Calculated properties

Calculations on tetragonal NaAgTe (space group P4/nmm) with SevenNet-0 (machine-learned potential) yield a Hill shear modulus of 6.87 GPa, an E<sub>VRH</sub> of 18.81 GPa, an elastic stiffness constant C<sub>11</sub> of 35.76 GPa, an elastic stiffness constant C<sub>12</sub> of 12.82 GPa, an elastic stiffness constant C<sub>13</sub> of 20.46 GPa and an elastic stiffness constant C<sub>33</sub> of 39.32 GPa.